rev-vdW-DF2 run on single copper solute atom on a substitutional site 0.7 Å below the (111) surface of molybdenum finished: height of Cu above the clean surface's top atoms = -0.86 Å, displacement of Cu from the lattice site = 0.13 Å, distance from Cu to the nearest Mo = 2.60 Å, Bader charge of Cu = -0.48 e, largest displacement of a host atom = 0.10 Å
rev-vdW-DF2 run on one Cu-for-Si substitution 4.5 Å deep in CoSi2(111) with Si termination finished: height of Cu above the clean surface's top atoms = -4.52 Å, displacement of Cu from the lattice site = 0.02 Å, distance from Cu to the nearest Co = 2.35 Å, distance from Cu to the nearest Si = 2.66 Å, Bader charge of Cu = 0.05 e, largest displacement of a host atom = 0.04 Å